hydrogen abstraction from Ti(CH3CH(CH2)CH3)Cl3* by the Al-terminated Al3Ti(110) surface to form Ti(CH3C(CH2)CH3)Cl3* and H* / optB88-vdW//rev-vdW-DF2 (remark: the same calculation in rev-vdW-DF2 missed its lab check; further bonds break past the saddle) / reaction barrier measured from the adsorbed reactant: 0.74 eV